{"compound": "perovskite BaTiO3 with 1 Nb for Ti and 1 N for O in 8 formula units", "system": "lowest arrangement found, stress-free, space group Cm, pseudocubic axes a ≤ b ≤ c", "method": "PBEsol on r2SCAN+rVV10 geometries", "remark": "not checked against measurements", "mean Born effective charge of Nb along a [e]": 7.01, "mean Born effective charge of Nb along b [e]": 7.01, "mean Born effective charge of Nb along c [e]": 6.61, "mean Born effective charge of O along a [e]": -3.10, "mean Born effective charge of O along b [e]": -3.10, "mean Born effective charge of O along c [e]": -2.77}
{"compound": "amorphous gallium zinc oxide with an atomic Ga:Zn ratio of 5:1", "system": "O atom (of those within 4 Å) whose 1s level changes most at an O vacancy (charge 0)", "method": "LAK ΔSCF on r2SCAN geometries", "remark": "not checked against measurements; a learned potential made the glass; some sites include a lasting rearrangement of the glass", "core-level O 1s binding-energy shift (relative to its element's mean in the defect-free film, mean over the 7 sites where it's bonded to 3 Ga) [eV]": -0.23, "core-level O 1s binding-energy shift (relative to its element's mean in the defect-free film, mean over the 3 sites where it's bonded to 3 Ga and 1 Zn) [eV]": -0.08}
{"compound": "F-terminated Si(100)-(2×1) (one F per dimer atom)", "system": "etch step (*Si)2(*SiF)SiF → the surface without it + SiF2(g) (SiF2 leaving, with its neighbour's F; biaxially strained by -2%), 1.14 nm² cell", "method": "HSE06-D3(BJ)//r2SCAN+rVV10", "remark": "its k-points omit Γ, so the gap may be too wide; the saddle covers only part of the step", "computed gap of the thin slab with its surface states (at the transition state) [eV]": 1.73}
{"compound": "gallium nitride (GaN)", "system": "Li_{Ga}-Fe_{Ga} complex, charge -2, spin 5/2, about Cs symmetry, nucleus: Ga with 4 N at 1.88 to 1.99 Å, 3.14 Å from the atom with the most spin, mean of 2 alike", "method": "r2SCAN on HSE06 geometries", "remark": "the isotropic part lacks core polarization; in a test radical the isotropic part was over 25% off the all-electron value", "isotropic ⁶⁹Ga hyperfine coupling a [MHz]": 18.5, "axial ⁶⁹Ga hyperfine coupling b (A∥ = a + 2b) [MHz]": 1.52}
{"compound": "germanium (Ge)", "system": "V_{Ge}-As_{Ge} complex, at the measured lattice, charge 0, spin 1/2, about Cs symmetry, nucleus: As with 3 Ge at 2.48 Å, part of the defect, 3.62 Å from the atom with the most spin", "method": "HSE06 hybrid DFT", "remark": "probably depends on the cell's size; sensitive to the k-mesh", "quadrupole coupling eQVzz/h of ⁷⁵As [MHz]": -73.3, "field-gradient asymmetry η": 0.05, "net spin on the atom (in its Voronoi cell) [electrons]": 0.006, "net p spin on the atom (in its PAW sphere) [electrons]": -0.001, "net d spin on the atom (in its PAW sphere) [electrons]": 0.001}
{"compound": "the transition state of the gas-phase insertion SiHCl3 + GeH2 → GeH3SiCl3", "system": "singlet path", "method": "ωB97X-D3(BJ)", "Si-H distance (breaking bond) [Å]": 1.65, "Si-H Mayer bond order (breaking bond)": 0.51, "Si-Ge distance (forming bond) [Å]": 2.43, "Si-Ge Mayer bond order (forming bond)": 0.77, "Ge-H distance (forming bond) [Å]": 1.78, "Ge-H Mayer bond order (forming bond)": 0.43}
{"compound": "supported Pt_6 cluster on θ-TaN(0001) terminated by a complete NH layer at the next N positions", "system": "lowest form found, unreacted with the surface", "method": "RPBE", "remark": "the same calculation in r2SCAN+rVV10 missed its lab check; a lower flat form between the capping groups may have been missed; another search's cluster is lower in this method; a larger cell may hold a lower, longer shape; rests on an intact structure that is metastable against reacting with the surface; an idealized termination", "binding energy per atom against isolated adatoms (positive if bound) [eV]": 1.88, "energy to detach one atom as an isolated adatom [eV]": 2.34, "energy per atom relative to the bulk metal [eV]": 1.79, "binding energy per atom against free atoms (positive if bound) [eV]": 3.04, "energy to split into adsorbed clusters of 4 and 2 atoms [eV]": 3.27, "energy to split into adsorbed clusters of 3 and 3 atoms [eV]": 2.26}
{"compound": "amorphous indium zinc oxide with an atomic In:Zn ratio of 2:1", "system": "O atom (bonded to 4 In; 3.50 Å from the defect) at interstitial H (charge -1; as a hydroxyl; nearest metals In at 2.4 Å, In at 2.5 Å, In at 2.6 Å, Zn at 2.6 Å and In at 2.9 Å)", "method": "HSE06 on r2SCAN geometries", "remark": "such values missed their lab check; a learned potential made the glass; the structure isn't a minimum in HSE06; it may ionize in a larger cell; metals trap two of the electrons, and in HSE06 such forms are almost never as stable as charge +1; includes a lasting rearrangement of the glass", "quadrupole coupling C_Q of ¹⁷O [MHz]": -2.98}
{"compound": "amorphous Ga-Zn oxide (Ga:Zn = 2:1)", "system": "O atom (neighbours Ga at 1.86 Å (which has 4 O), Ga at 1.87 Å (4 O), Zn at 1.98 Å (4 O); 2.4 Å from the defect) at an O vacancy (charge +2; the missing O was bonded to 2 Ga and 1 Zn; nearest metals Zn at 1.7 Å, Ga at 2.2 Å, Ga at 2.6 Å, Ga at 3.1 Å and Zn at 3.1 Å)", "method": "r2SCAN with half a core hole", "remark": "such values missed their lab check; a learned potential made the glass; includes a lasting rearrangement of the glass", "shift of the onset of the O K-edge absorption (relative to the same atom without the defect) [eV]": 0.24, "shift of the centroid of the O K-edge absorption (relative to the same atom without the defect) [eV]": -0.38}
{"compound": "elementary step AlI* → Al* + I* on the mixed Al/Rh-terminated RhAl(110) surface bearing 7.9 pre-adsorbed P per nm²", "system": "1.01 nm² cell", "method": "rev-vdW-DF2", "remark": "this method missed its lab check on clean surfaces' barriers; the layer has a lower arrangement that the search missed; the surface itself rearranges; counts from the reactant's rearranged layer; the search may have missed a lower arrangement of the layer", "energy of the transition state relative to the gas-phase reactant [eV]": -0.94, "energy of the transition state less that on the clean surface, both relative to the gas [eV]": 1.72}
{"compound": "intact N site in the near-interface region of Si3N4 on Si(001)", "system": "2.3 Å into the amorphous Si3N4 from interface 2, total charge +1, reaction: H in a bond of the channel → H on the interface's N", "method": "r2SCAN meta-GGA", "remark": "one path at one site in one model; only H's modes are counted; not checked against measurements", "zero-point correction to the forward barrier (with hydrogen) [eV]": -0.090, "zero-point correction to the forward barrier (with deuterium) [eV]": -0.064, "zero-point correction to the reverse barrier (with hydrogen) [eV]": -0.198, "zero-point correction to the reverse barrier (with deuterium) [eV]": -0.140, "zero-point correction to the reaction energy (with hydrogen) [eV]": 0.107, "zero-point correction to the reaction energy (with deuterium) [eV]": 0.076}
{"compound": "α-quartz SiO2", "space_group": "P3221", "system": "C on O's site next to S on O's site, charge +1, spin 1/2, about C1 symmetry, nucleus: C with 1 S at 1.76 Å and 2 Si at 1.86 Å, part of the defect and with the most spin", "method": "DD-PBE0 on HSE06 geometries", "isotropic ¹³C hyperfine coupling a [MHz]": 97.0, "axial ¹³C hyperfine coupling b (A∥ = a + 2b) [MHz]": 69.7, "net spin on the atom (in its Voronoi cell) [electrons]": 0.766}
{"compound": "N vacancy near the amorphous Al2O3/amorphous Si3N4 interface", "system": "5.2 Å into the amorphous Si3N4 from interface 2, at a site bonded to 3 Si", "method": "r2SCAN meta-GGA", "remark": "one site in one model; a metastable level in HSE06; the same calculation in HSE06 missed its lab check", "transition level above valence band of amorphous Si3N4 (+1/0) [eV]": 1.81, "transition level above valence band of amorphous Si3N4 (0/-1) [eV]": 1.47, "transition level above valence band of amorphous Si3N4 (-1/-2) [eV]": 2.57}
{"compound": "freestanding (101)-oriented tetragonal ZrO2 (P42/nmc) thin film with a thickness of 6 cation layers", "system": "indexed on a 3.6 × 3.6 × 5.2 Å cell, with 2 H2O taken up on each face per 45 Å² cell", "method": "PBEsol on r2SCAN+rVV10 geometries", "remark": "not checked against measurements; sensitive to the arrangement of H", "magnitude of the difference between its faces' vacuum levels [eV]": 0.00}
{"compound": "the gas-phase dissociation MnCp(CO)2(NCMe)⁺ → MnCp(CO)2⁺ + MeCN", "system": "NCMe: acetonitrile", "method": "ωB97M-V//ωB97X-D3(BJ)", "remark": "not checked against measurements; the double hybrid and the other functionals disagree; a ground state's spin is unsure", "dissociation energy at 0 K [eV]": 1.65}
{"compound": "Ti2AlC", "space_group": "P63/mmc", "system": "Ca on Al's site", "method": "PBEsol on r2SCAN geometries", "remark": "not checked against measurements", "solution energy (against bulk Ca and bulk Al) [eV]": 2.18}